DFT results

crystal	symmetry	theory	result
ordered Sn0.5Si2.5N4	Pm	r2SCAN	average nearest-neighbor distance around Si (CN = 4) 1.752 Å; average nearest-neighbor distance around Sn (CN = 4) 1.965 Å
PbSi2Ge	Cm	r2SCAN	average nearest-neighbor distance around Si (CN = 4) 2.482 Å; average nearest-neighbor distance around Ge (CN = 4) 2.536 Å
Cu4GeHg2S8Si	Pm	r2SCAN	average nearest-neighbor distance around Si (CN = 4) 2.151 Å; average nearest-neighbor distance around Ge (CN = 4) 2.247 Å
ordered Sn0.4Si0.4Ge0.2	Cm	r2SCAN	average nearest-neighbor distance around Si (CN = 4) 2.494 Å; average nearest-neighbor distance around Ge (CN = 4) 2.519 Å
Sn7Ge6Pb2Si	Pm	r2SCAN	average nearest-neighbor distance around Si (CN = 4) 2.566 Å; average nearest-neighbor distance around Pb (CN = 4) 2.766 Å
BaSe3Si	C2/m	HSE06	average nearest-neighbor distance around Si (CN = 4) 2.267 Å
Cu4SnSiS6	Cm	r2SCAN	average nearest-neighbor distance around Si (CN = 4) 2.165 Å; average nearest-neighbor distance around Sn (CN = 4) 2.446 Å
thortveitite (Sc2Si2O7)	C2/m	r2SCAN	average nearest-neighbor distance around Si (CN = 4) 1.626 Å
Ba2PbSe6Si	C2	HSE06	average nearest-neighbor distance around Si (CN = 4) 2.287 Å; average nearest-neighbor distance around Pb (CN = 4) 2.610 Å
Ca2SiGe3O10	P-1	r2SCAN	average nearest-neighbor distance around Si (CN = 4) 1.779 Å
Se3SiSn	P2_1/c	r2SCAN+rVV10	average nearest-neighbor distance around Si (CN = 4) 2.286 Å
GeS4Se4Si3	P1	HSE06	average nearest-neighbor distance around Si (CN = 4) 2.210 Å